Calculated properties

## reaction Mo(acac)3(g) + 3/4 (CH3)2NNH2(g) → Mo(s) + 3/4 CH3NCH2(g) + 45/8 C2H4(g) + 3 CO2(g) + 3/4 HCN(g), acac: acetylacetonate
optB88-vdW//rev-vdW-DF2 results
remark: this method missed its lab check, putting depositions too far uphill
electronic reaction energy: 5.87 eV
reaction free energy with each gas at 1 bar (200 °C): -1.00 eV
reaction free energy with each gas at 1 bar (300 °C): -2.30 eV
reaction free energy with each gas at 1 bar (400 °C): -3.58 eV

## the reaction WBr5(g) + 9/4 Si2H6(g) → WSi2(s) + 5/2 SiBr2(g) + 27/4 H2(g)
rev-vdW-DF2 results
remark: this method missed its lab check, putting depositions too far uphill
electronic reaction energy: -1.24 eV
reaction free energy with each gas at 1 bar (200 °C): -4.87 eV
reaction free energy with each gas at 1 bar (300 °C): -5.55 eV
reaction free energy with each gas at 1 bar (400 °C): -6.24 eV

## reaction 1/4 TiSi2(s) + Ti(CH3)Cl3(g) → 1/2 SiC(s) + 1/2 TiC(s) + 3/4 TiCl4(g) + 3/2 H2(g)
r2SCAN+rVV10//rev-vdW-DF2 results
remark: this method missed its lab check, putting depositions too far uphill
electronic reaction energy: -0.39 eV
reaction free energy with each gas at 1 bar (200 °C): -1.12 eV
reaction free energy with each gas at 1 bar (300 °C): -1.22 eV
reaction free energy with each gas at 1 bar (400 °C): -1.32 eV

## reaction NbCp(CO)4(g) + 2 SiCl4(g) + 29/6 H2(g) → NbSi2(s) + 5/3 CH3CCH(g) + 4 CO(g) + 8 HCl(g)
r2SCAN+rVV10//rev-vdW-DF2 results
remark: this method missed its lab check, putting depositions too far uphill
electronic reaction energy: 10.99 eV
reaction free energy with each gas at 1 bar (200 °C): 6.26 eV
reaction free energy with each gas at 1 bar (300 °C): 5.31 eV
reaction free energy with each gas at 1 bar (400 °C): 4.38 eV

## the reaction RhH(PF3)4(g) + 4 O3(g) → Rh(s) + 4 POF3(g) + 1/2 H2(g) + 4 O2(g)
optB88-vdW//rev-vdW-DF2 results
remark: this method missed its lab check, putting depositions too far uphill
electronic reaction energy: -14.67 eV
reaction free energy with each gas at 1 bar (200 °C): -16.83 eV
reaction free energy with each gas at 1 bar (300 °C): -17.28 eV
reaction free energy with each gas at 1 bar (400 °C): -17.71 eV

## reaction 37/4 RhSi(s) + [RhCl(CO)2]2(g) → 9/4 Rh5Si3(s) + 2 SiO2(s) + 4 C(s) + 1/2 SiCl4(g)
rev-vdW-DF2 results
remark: this method missed its lab check, putting depositions too far uphill
electronic reaction energy: -11.46 eV
reaction free energy with each gas at 1 bar (200 °C): -10.29 eV
reaction free energy with each gas at 1 bar (300 °C): -10.08 eV
reaction free energy with each gas at 1 bar (400 °C): -9.85 eV

## reaction TiI4(g) + 3/5 [AlI3]2(g) + 7/2 H2(g) → TiAl(s) + 1/5 AlI3(g) + 7 HI(g)
rev-vdW-DF2 results
remark: this method missed its lab check, putting depositions too far uphill
electronic reaction energy: 6.98 eV
reaction free energy with each gas at 1 bar (200 °C): 5.26 eV
reaction free energy with each gas at 1 bar (300 °C): 4.95 eV
reaction free energy with each gas at 1 bar (400 °C): 4.64 eV

## reaction Ir(CH2CHCHCH2)Cp(g) + 47/2 H2O2(g) → Ir(s) + 9 CO2(g) + 29 H2O(g)
optB88-vdW//rev-vdW-DF2 results
remark: this method missed its lab check, putting depositions too far uphill
electronic reaction energy: -74.34 eV
reaction free energy with each gas at 1 bar (200 °C): -83.43 eV
reaction free energy with each gas at 1 bar (300 °C): -85.24 eV
reaction free energy with each gas at 1 bar (400 °C): -86.99 eV

## reaction Ni(PF3)4(g) + Al(CH3)3(g) + 3/2 H2(g) → NiAl(s) + 4 PF3(g) + 3 CH4(g)
optB88-vdW//rev-vdW-DF2 results
remark: this method missed its lab check, putting depositions too far uphill
electronic reaction energy: -1.24 eV
reaction free energy with each gas at 1 bar (200 °C): -3.49 eV
reaction free energy with each gas at 1 bar (300 °C): -3.96 eV
reaction free energy with each gas at 1 bar (400 °C): -4.41 eV

## reaction 2 Ni(dmap)2(g) + SiH3CH3(g) → Ni2Si(s) + 4 CH3N(CH3)CH2C(CH3)O(g) + 3 H2(g) + CH4(g), dmap: 1-dimethylamino-2-propoxide
rev-vdW-DF2 results
remark: this method missed its lab check, putting depositions too far uphill
electronic reaction energy: -0.02 eV
reaction free energy with each gas at 1 bar (200 °C): -4.93 eV
reaction free energy with each gas at 1 bar (300 °C): -5.82 eV
reaction free energy with each gas at 1 bar (400 °C): -6.71 eV

## reaction RuOF4(g) + 1/3 Al(CH3)3(g) → Ru(s) + 1/3 AlF3(g) + CF2O(g) + H2(g) + HF(g)
RPBE//rev-vdW-DF2 results
remark: this method missed its lab check, putting depositions too far uphill
electronic reaction energy: -3.47 eV
reaction free energy with each gas at 1 bar (200 °C): -4.77 eV
reaction free energy with each gas at 1 bar (300 °C): -5.00 eV
reaction free energy with each gas at 1 bar (400 °C): -5.23 eV

## reaction 1/2 [Ta(CH3O)5]2(g) + 8 AlH3(N(CH3)3)(g) → Al3Ta(s) + 5 AlH2(CH3O)(g) + 8 N(CH3)3(g) + 7 H2(g)
r2SCAN+rVV10//rev-vdW-DF2 results
remark: this method missed its lab check, putting depositions too far uphill
electronic reaction energy: 4.68 eV
reaction free energy with each gas at 1 bar (200 °C): -3.64 eV
reaction free energy with each gas at 1 bar (300 °C): -5.22 eV
reaction free energy with each gas at 1 bar (400 °C): -6.80 eV